Computed values

| formula | space group | system | method | result |
|---|---|---|---|---|
| RbCuC2 | P42/mmc, No. 131 | - | PBEsol | C33 17.12 GPa; C44 2.88 GPa; Hill-averaged Poisson ratio 0.299 |
| Al4P3Bi | I-42m, No. 121 | same cell size and shape as Ga4P3Bi | r2SCAN | C33 118.1 GPa; C44 57.65 GPa; Hill-averaged Poisson ratio 0.263; polycrystalline P-wave velocity 6.070 km/s; speed of sound (shear waves, polycrystal) 3.442 km/s; elastic Debye temperature θ_D 402.8 K |